* Na₂CsNbO₄ (I-42m, #121): DFT (PBEsol) (remark: without LO-TO splitting) highest-frequency Γ mode without LO–TO splitting 798 cm-1
* CuVN₂ (R-3m, #166): PET-OMAD-S (machine-learned potential) (remark: without LO-TO splitting) highest-frequency Γ mode without LO–TO splitting 584 cm-1
* TaPd₂ (Immm, #71), +3.6% biaxial strain in the (001) plane, other dimensions held: DFT (r2SCAN) calculated band gap Eg 0.0 eV
* Pt₂CdB (P-3m1, #164): DFT (r2SCAN) (remark: doubtful: it relaxed to a cell whose proportions differ from the given one's by over 8%) (ρλ)_c 11.88 10⁻¹⁶ Ω m²
* Mg₃Zn₃S₂Te₃Se (Cm, #8): DFT (r2SCAN) shortest Mg nearest-neighbour distance 2.494 Å, d_max from Mg to its first coordination shell 2.787 Å
* Mg5AsP7 (Cm): DFT (r2SCAN) atomic volume 19 Å^3/atom
* Li₃MoO₃F₃ (R3, #146), +1% biaxial strain in the (0001) plane: HSE06+BSE exciton binding energy (lowest direct state) 2.992 eV, energy of the first bright exciton 4.060 eV, index of refraction at 589 nm (excitons included) 1.795
* AuMn₂Zn (I-4m2, #119): DFT (r2SCAN) (remark: not the ground state) density of electronic states g(E) within roughly 0.2 eV on either side of the Fermi level 0.577 states/eV per atom, ⟨vF⟩ 4.948 10⁵ m/s, near-EF spin polarization -48.68 %, max. atomic spin moment ms 4.077 μ_B